First-principles data

crystal & space group & system & method & remark & result \\
\hline
alpha-quartz silicon(IV) oxide & P3$_2$21 & N$_{\mathrm{O}}$-P$_{\mathrm{Si}}$ pair, charge +1, spin 1/2, about C1 symmetry, nucleus: O with 1 P at 1.53 Å and 1 Si at 1.68 Å, 2.53 Å from the atom with the most spin & r2SCAN on HSE06 geometries & - & ¹⁷O quadrupole coupling constant -6.97 MHz; spin density integrated over the atom's Voronoi cell 0.040 electrons \\
beta-Ga2O3 & C2/m & N on O's site next to a vacancy of O, charge 0, spin 1/2, on the O site with 3 Ga at a mean 1.91 Å and the O site with 4 Ga at a mean 2.01 Å, about Cs symmetry, nucleus: O with 3 Ga at 1.84 to 1.96 Å, 3.52 Å from the atom with the most spin, mean of 2 alike & r2SCAN on HSE06 geometries & this charge is never the stable one & ¹⁷O quadrupole coupling constant 5.78 MHz; spin density integrated over the atom's Voronoi cell 0.014 electrons \\
monoclinic zirconium(IV) oxide & - & Ti$_{\mathrm{Zr}}$ defect, charge -2, spin 1, about C1 symmetry, nucleus: O with 3 Zr at 2.12 to 2.18 Å and 1 Ti at 2.35 Å, 2.35 Å from the atom with the most spin & r2SCAN on HSE06 geometries & - & ¹⁷O quadrupole coupling constant 0.57 MHz; spin density integrated over the atom's Voronoi cell 0.031 electrons \\
monoclinic HfO2 & P21/c & interstitial H, charge 0, spin 1/2, about C1 symmetry, nucleus: O with 3 Hf at 2.04 to 2.14 Å and 1 H at 2.20 Å, 2.2 Å from the atom with the most spin & PBEsol on HSE06 geometries & this charge is never the stable one; the sign means little, as η is near 1 & ¹⁷O quadrupole coupling constant -0.46 MHz \\
alpha-aluminum(III) oxide & - & Ge$_{\mathrm{Al}}$ defect, charge -2, spin 1/2, about C3 symmetry, nucleus: O with 3 Al at 1.78 to 1.86 Å, 2.73 Å from the atom with the most spin, mean of 3 alike & r2SCAN on HSE06 geometries & this charge is never the stable one & ¹⁷O quadrupole coupling constant 3.22 MHz; spin density integrated over the atom's Voronoi cell 0.043 electrons \\
InGaZnO4 & P2/m & P on O's site, Ga and Zn ordered in rows, charge 0, spin 1/2, on the O site with 2 Ga and 2 Zn at a mean 2.03 Å, about Cs symmetry, nucleus: O with 1 Zn at 1.97 Å and 3 In at 2.15 to 2.17 Å, 3.03 Å from the atom with the most spin & r2SCAN on HSE06 geometries & this charge is never the stable one & ¹⁷O quadrupole coupling constant 1.16 MHz; spin density integrated over the atom's Voronoi cell 0.050 electrons \\
sinoite (disilicon dinitride oxide) & - & v$_{\mathrm{N}}$ defect, charge +2, spin 1/2, about C1 symmetry, nucleus: O with 2 Si at 1.59 to 1.67 Å, 3.64 Å from the atom with the most spin & r2SCAN on HSE06 geometries & this charge is never the stable one & ¹⁷O quadrupole coupling constant -5.37 MHz; spin density integrated over the atom's Voronoi cell 0.037 electrons \\
rutile titanium(IV) oxide & P4$_2$/mnm & Ga$_{\mathrm{Ti}}$ defect, charge +1, spin 1, about Cs symmetry, nucleus: O with 3 Ti at 1.92 to 2.09 Å, 2.71 Å from the atom with the most spin, mean of 2 alike & r2SCAN on HSE06 geometries & - & ¹⁷O quadrupole coupling constant -1.57 MHz; spin density integrated over the atom's Voronoi cell 0.079 electrons \\